Crystal  Symmetry  System  Method  Remark  Result
AlGe13C2  Cm  middle dopant–dopant configuration  PET-MAD-S 1.6 (machine-learned potential)  -  pair interaction energy (negative = attractive) 0.062 eV
KCuH2  I-42d  -  AM05  -  calculated E_g 2.31 eV
Mg3Ge2  P4_32_12  -  DFT-LDA  -  density of states within about 0.4 eV of the Fermi energy 0.314 states/eV per atom
CsRbCd2Sb2  C2/m  -  GGA-PBEsol  -  a-axis lattice constant 8.329 Å; b 4.825 Å; c-axis lattice parameter 11.28 Å; calculated density 5.033 g/cm3; mean distance to the closest neighbouring atom 3.167 Å; average distance from Rb to its 12 nearest neighbors 3.882 Å
Ta3IrRh2  P4/mmm  (101) surface, 8.3 Å film  HSE  -  density of states within about 0.2 eV of the Fermi energy 0.674 states/eV per atom
WNb2TiC2  Pm  point defect Ti_i^×, 24 atoms per supercell  HSEsol  -  density of states within about 0.4 eV of the Fermi energy 0.336 states/eV per atom
Nb2HfP  Cmcm  (010) slab, 9.8 Å slab  r²SCAN  -  mean distance to the closest neighbouring atom 2.581 Å; film thickness (nucleus to nucleus) 8.664 Å; shortest interatomic contact 2.526 Å
Ag3AsS4  Pmn21  -  HSE  doubtful  calculated width of the largest electronic gap close to E_F 1.602 eV